Computed values

When the Σ29 (730)[001] symmetric tilt grain boundary in diamond-cubic Si is calculated with HSE06 (remark: not checked against measurements), the separation work is 2.71 J/m2.
We ran r2SCAN on the Σ3 asymmetric [11̄0] tilt GB with boundary planes (552) and (112) in CsCl-type RhAl (remark: not checked against measurements) and found that its separation work is 3.16 J/m2.
We ran r2SCAN on the Σ33 (441)[1-10] symmetric tilt grain boundary in CsCl-type IrAl (remark: not checked against measurements) and found that its separation work is 3.09 J/m2.
When the (112̄0) twin grain boundary in WC-structure TaN is calculated with RPBE (remark: not checked against measurements), the separation work is 4.91 J/m2.
We ran r2SCAN on the fcc Rh(001) / 6.9 N atoms per nm² / fcc Rh(001) junction (listed from the bottom up, close-packed rows parallel) (remark: this method missed its lab check; an idealized interface; it has moments that may be an artifact) and found that its smallest work of separation among the possible fracture planes is 3.29 J/m2.
We ran RPBE on the bcc Mo(110) / 12.5 N atoms per nm² / bcc Mo(110) junction (listed from the bottom up, close-packed rows parallel) (remark: the same calculation in r2SCAN missed its lab check; an idealized interface) and found that its smallest work of separation among the possible fracture planes is 2.29 J/m2.
We ran RPBE on the Σ13 (510)[001] symmetric tilt grain boundary in fcc Ir (remark: not checked against measurements) and found that its separation work is 3.78 J/m2.
We ran PBEsol on the Σ65 (810)[001] symmetric tilt grain boundary in fcc Al (remark: not checked against measurements) and found that its separation work is 1.78 J/m2.
When the Σ5 (310)[001] symmetric tilt grain boundary in diamond-cubic Ge is calculated with HSE06 (remark: not checked against measurements), the separation work is 1.97 J/m2.
We ran PBEsol on fcc Ag with a Σ19 (331)[11̄0] symmetric tilt grain boundary (remark: not checked against measurements) and found that its separation work is 1.74 J/m2.
We ran RPBE on the (103)[010] symmetric tilt grain boundary in θ-CuAl2 (remark: not checked against measurements) and found that its separation work is 1.70 J/m2.
We ran RPBE on the Σ27 (115)[1-10] symmetric tilt grain boundary in fcc Cu (remark: not checked against measurements; may depend on the cell's size) and found that its separation work is 2.17 J/m2.
We ran r2SCAN on the C54-TiSi₂(001)/Cl (3.4 nm⁻²)/C54-TiSi₂(001) junction (close-packed rows parallel across the stack, lowermost layer listed first, axes a, b, c in order of increasing length) (remark: this method missed its lab check; an idealized interface; the parted faces rebuild; it has moments that may be an artifact) and found that its smallest work of separation among the possible fracture planes is 1.88 J/m2.
We ran r2SCAN on the (325̄2) twin grain boundary in WC-structure MoP (remark: not checked against measurements) and found that its separation work is 3.26 J/m2.
When the (213̄4) twin boundary of WC (WC structure) is calculated with r2SCAN (remark: not checked against measurements; may not be converged), the separation work is 4.78 J/m2.
When the Σ19 (116)[1-10] symmetric tilt grain boundary in bcc Ta is calculated with PBEsol (remark: not checked against measurements), the separation work is 4.47 J/m2.
We ran PBEsol on the Σ77 (8-23)[11-2] symmetric tilt grain boundary in bcc W (remark: not checked against measurements) and found that its separation work is 5.41 J/m2.
We ran PBEsol on a (437̄1) twin in hexagonal close-packed ruthenium (remark: not checked against measurements) and found that its separation work is 5.85 J/m2.
When the Σ3 (112) twin boundary in B20 CoSi is calculated with PBEsol (remark: not checked against measurements), the separation work is 4.28 J/m2.
We ran PBEsol on 8 F atoms per nm² between two Os₂Al₃-type Ru₂Al₃(110) crystals (lower layer first, close-packed rows parallel) (remark: the same calculation in r2SCAN missed its lab check; an idealized interface; a lower structure may exist) and found that its smallest work of separation among the possible fracture planes is 2.55 J/m2.
When the (202̄1) symmetric tilt boundary about the [12̄10] axis in hexagonal close-packed Os is calculated with PBEsol (remark: not checked against measurements), the separation work is 6.71 J/m2.
We ran PBEsol on the D022 Al3Nb(112) / 7.3 Cl atoms per nm² / D022 Al3Nb(112) junction (listed from the bottom up, close-packed rows parallel, the two leads twinned) (remark: the same calculation in r2SCAN missed its lab check; an idealized interface) and found that its smallest work of separation among the possible fracture planes is 0.39 J/m2.
We ran r2SCAN on the (501)[010] symmetric tilt boundary of C11b-WSi₂ (remark: not checked against measurements) and found that its separation work is 3.86 J/m2.
When the Σ99 (557)[1-10] symmetric tilt grain boundary in rock-salt MgO is calculated with r2SCAN (remark: not checked against measurements), the separation work is 3.15 J/m2.
When the MnP-type NiSi(010) / 3.5 F atoms per nm² / MnP-type NiSi(010) junction (listed from the bottom up, close-packed rows parallel) is calculated with RPBE (remark: the same calculation in r2SCAN missed its lab check; an idealized interface; the parted faces rebuild), the smallest work of separation among the possible fracture planes is 1.60 J/m2.
We ran RPBE on the Σ11(441)/(2̄2̄5)[11̄0] asymmetric tilt GB in fcc Au (remark: not checked against measurements; a lower structure may exist; the work of separation may be too high; may not be converged; may depend on the cell's size) and found that its separation work is 0.97 J/m2.
We ran r2SCAN on the C11b MoSi₂(110) homojunction with an interfacial chlorine coverage of 11.3 atoms/nm² (lower layer first, close-packed rows parallel) (remark: this method missed its lab check; an idealized interface; the parted faces rebuild; a small or negative work is unsure) and found that its smallest work of separation among the possible fracture planes is 0.13 J/m2.
We ran RPBE on the hcp Ru(0001) / 3.5 O atoms per nm² / fcc Rh(111) junction (from bottom to top, strain no more than 0.3%, close-packed rows aligned) (remark: the same calculation in r2SCAN missed its lab check; an idealized interface; the parted faces rebuild; a lower structure may exist) and found that its smallest work of separation among the possible fracture planes is 2.46 J/m2.
We ran RPBE on the Σ35 (513)[11-2] symmetric tilt grain boundary in rock-salt TiN (remark: not checked against measurements) and found that its separation work is 2.12 J/m2.
We ran RPBE on the Mo-terminated A15 Mo3Al(001) / 8.2 Cl atoms per nm² / AlMo2-terminated A15 Mo3Al(001) junction (lower layer first, close-packed rows parallel) (remark: the same calculation in r2SCAN missed its lab check; an idealized interface; a lower structure may exist) and found that its smallest work of separation among the possible fracture planes is 1.03 J/m2.
We ran r2SCAN on the Σ19(532)[1̄11] symmetric tilt GB in bcc Fe (remark: not checked against measurements; r2SCAN probably overstates its magnetism; may depend on the cell's size) and found that its separation work is 4.20 J/m2.
We ran PBEsol on the (11-24)[1-100] symmetric tilt grain boundary in hcp Re (remark: not checked against measurements) and found that its separation work is 5.91 J/m2.